DFT results

rutile GeO2 [P42/mnm], Rh on Ge's site, charge +1, spin 1, about D2h symmetry, nucleus: Ge with 6 O at 1.85 to 1.91 Å, 2.93 Å from the atom with the most spin, mean of 2 alike
functional: hybrid DFT (HSE06)
⁷³Ge quadrupolar coupling constant: 19.2 MHz
asymmetry parameter η: 0.68
∫(ρ↑ − ρ↓) dV over the atom's Voronoi cell: -0.004 electrons
s contribution to the site's PAW-sphere spin magnetisation: -0.002 electrons
Np↑ − Np↓ in the atom's PAW sphere: -0.003 electrons

cubic Y2O3, nearest-neighbor Ge_{Y}–Ge_{Y} pair, charge +1, spin 1/2, on the Y site with 6 O at a mean 2.28 Å and the Y site with 6 O at a mean 2.28 Å, about C1 symmetry, nucleus: Ge with 3 O at 1.82 to 1.89 Å, part of the defect and with the most spin
functional: DD-PBE0 on HSE06 geometries
remark: this charge is never the stable one; the sign means little, as η is near 1
⁷³Ge quadrupolar coupling constant: 18.8 MHz